| compound | symmetry | method | bulk modulus B [GPa] |
|---|---|---|---|
| tetragonal Zr2MoAu | P4/mmm, No. 123 | MACE-MPA-0 (machine-learned potential) | 128 |
| monoclinic ordered MgPb2I5.5Br0.5 | Pm, No. 6 | rVV10 | 17 |
| trigonal Hf3CrAl2C2 | P3m1, No. 156 | SevenNet-0 (machine-learned potential) | 133 |
| orthorhombic calcium orthogermanate | Ama2, No. 40 | rigid-ion Morse (force field) | 77 |